When TaSi in No. 225 is calculated with MACE-MPA-0 (machine-learned potential) (remark: without LO-TO splitting), the highest optical phonon frequency at Γ is 301 cm⁻¹.